Calculated properties

1. crystalline InGaZnO₄ (R3m) at a substitutional P doping level of 1.4×10²¹/cm³ (In-site fraction 11.1%), crystalline, Ga and Zn in distinct layers, ordered neutral dopants, lattice constants fixed at pristine r2SCAN values, dopant site symmetry m, SOC neglected: HSE06 on r2SCAN geometries (remark: not checked against measurements; another form is close in energy, and other methods may prefer it) shift on doping of the fourth-lowest level into which the valence band edge splits 0.118 eV, spectral weight of the fourth-lowest level into which the valence band edge splits 15 %